First-principles data

compound & symmetry & theory & remark & bulk over shear modulus & longitudinal sound speed [km/s] & transverse sound speed [km/s] & mean sound speed [km/s] & Debye temperature [K] & minimum lattice thermal conductivity [W/(m K)] \\
\hline
N$_2$ScTa & R3m & DFT (r2SCAN) & - & 1.44 & 7.50 & 4.50 & 4.98 & 669 & 1.9 \\
Fe$_4$P$_3$ & C2/m & DFT (r2SCAN) & metallic, and in good metals electrons carry most of the heat & 1.69 & 6.84 & 3.94 & 4.37 & 574 & 1.6 \\
NaO$_9$P$_3$Sr & P$\bar{1}$ & DFT (r2SCAN) & - & 1.86 & 5.37 & 3.00 & 3.34 & 422 & 1.1 \\
FeMn$_6$N$_2$Sn & P4/mmm & DFT (r2SCAN) & metallic, and in good metals electrons carry most of the heat & 1.68 & 5.72 & 3.29 & 3.66 & 465 & 1.2 \\
BrOYb & P4/nmm & r2SCAN+rVV10 & - & 1.47 & 3.26 & 1.95 & 2.16 & 239 & 0.55 \\
CuGeNiRu & F$\bar{4}$3m & DFT (r2SCAN) & metallic, and in good metals electrons carry most of the heat & 3.15 & 5.57 & 2.63 & 2.96 & 382 & 1.1 \\
LaO$_9$V$_3$ & C222$_1$ & DFT (r2SCAN) & - & 2.03 & 4.35 & 2.37 & 2.65 & 312 & 0.79 \\
Co$_2$LaSi$_2$Y & P4mm & DFT (r2SCAN) & metallic, and in good metals electrons carry most of the heat & 1.58 & 4.68 & 2.74 & 3.04 & 340 & 0.80 \\
Ba2SrTaO6 & P21/c & DFT (r2SCAN) & - & 2.58 & 4.92 & 2.49 & 2.79 & 326 & 0.85 \\
CrSi$_2$W & P4mm & DFT (r2SCAN) & metallic, and in good metals electrons carry most of the heat & 1.53 & 6.91 & 4.09 & 4.53 & 576 & 1.5 \\
Cs2Li2TiTe4 & C222 & r2SCAN+rVV10 & - & 1.62 & 2.62 & 1.52 & 1.69 & 153 & 0.29 \\
Ca$_2$Pd$_6$Sb & C2/m & DFT (r2SCAN) & metallic, and in good metals electrons carry most of the heat & 3.61 & 4.24 & 1.91 & 2.15 & 240 & 0.63 \\